slab model of the orthorhombic Pca21 HfO2 (001) surface (free-standing, 6 cation layers), polar axis ∥ c, 1×2 cell (52 Å²), per cell: 2 OH⁻ added on the (+) face, as many H⁺ on the (−) face, 2 mid-film Hf replaced by Sm, 1 O vacancy / one-shot HSE06 on r²SCAN+rVV10 orbitals and geometries (remark: not checked against measurements; the doped film is only metastable) / solution energy (taking up bixbyite Sm2O3 and giving off monoclinic HfO2): -0.116 eV per Sm